DFT results

| Formula | Space group | Case | Functional | Result |
|---|---|---|---|---|
| Na2PtS2 | Immm | (010) surface, 6.6 Å film | HISS+SOC | calculated band-gap energy 3.0 eV |
| YTi2Co2 | No. 139 | Cu incorporated on the Co sublattice (Cu(Co)), 1 of 10 replaced | PET-OMat-S (machine-learned potential) | substitutional energy 0.8 eV |
| Rh6BSn4 | No. 194 | Ga incorporated on the B sublattice (Ga(B)), 1 of 4 replaced | GGA-PBEsol | DOS near EF (about ±0.4 eV) 0.322 states/eV per atom |
| WTi2SiC4 | No. 156 | - | r²SCAN | DOS near EF (about ±0.2 eV) 0.305 states/eV per atom |
| rhombohedral germanium monotelluride | - | Cr incorporated on the Ge sublattice (Cr(Ge)), 12.5% Cr doping | GGA-PBEsol | calculated occupied-unoccupied gap 0.000 eV |
| ScTiCu4GaAl | P4/mmm | - | r2SCAN+rVV10 | DOS near EF (about ±0.4 eV) 0.290 states/eV per atom |
| Mg3Y3Rh2Zn | P31m | neutral O interstitial, 27-atom cell | HSE | DOS near EF (about ±0.4 eV) 0.504 states/eV per atom |
| HfCo6Si6 | No. 191 | (10-11) surface, film thickness 11.0 Å | v2-sregTM | DOS near EF (about ±0.2 eV) 0.557 states/eV per atom |
| Pd2B | No. 58 | Ni incorporated on the Pd sublattice (Ni(Pd)), 6.25% Ni doping | HSE | DOS near EF (about ±0.4 eV) 0.208 states/eV per atom |
| Mn2Te3 | No. 193 | (10-11) surface, film thickness 8.1 Å | GGA-PBEsol | mean nearest-neighbour (NN) spacing 2.617 Å; film thickness measured between the outermost atomic centers 7.459 Å; shortest interatomic distance 2.577 Å |
| Sc8C3Se4O | No. 166 | - | HISS | DOS near EF (about ±0.4 eV) 0.235 states/eV per atom |
| CdGaSbSe | No. 160 | - | HSE | calculated min. direct gap 0.875 eV; harmonic average of the effective mass of holes over crystal directions 0.124 m0 |